compound	symmetry	theory	absorptive part of the interband relative permittivity at 3 eV	absorptive part of the interband relative permittivity at 5 eV
Sr₃Pd₂Sn₇	Cmmm, no. 65	r²SCAN	13	5.3